Within r2SCAN, Sr2(CN2)F2 (P-3m1) (at 300 K) is found to have a median speed (heat carriers along the best direction) of 2.2 km/s and a median lifetime (heat carriers along the best direction) of 10 ps. tavorite-type iron fluorosulfate (C2/c) (temp. 600 K) was studied in r2SCAN+U, where its median speed (heat carriers along the worst direction) equals 1.7 km/s and its median lifetime (heat carriers along the worst direction) equals 1.9 ps. Al4Y2Sr6O15 (C2) (temp. 300 K) was studied in r2SCAN, where its median speed (heat carriers) equals 2.1 km/s. PdS2O8 (C2/m) (temp. 600 K) was studied in r2SCAN+rVV10, where its median speed (heat carriers along the worst direction) equals 1.1 km/s and its median lifetime (heat carriers along the worst direction) equals 2.6 ps. zirconium diselenide (P63mc) (temp. 300 K) was studied in r2SCAN+rVV10, where its median speed (heat carriers) equals 2.6 km/s. Within r2SCAN, Ca11C2N10 (P42/mnm) (temp. 300 K) is found to have a median speed (heat carriers along the worst direction) of 2.8 km/s and a median lifetime (heat carriers along the worst direction) of 3.4 ps. Within r2SCAN+U, MnPtSnO6 (P42nm) (at 300 K) is found to have a median speed (heat carriers) of 3.5 km/s. Within r2SCAN+rVV10, palladium sulfite (P21/m) (temp. 600 K) is found to have a median speed (heat carriers along the best direction) of 3.0 km/s and a median lifetime (heat carriers along the best direction) of 2.5 ps.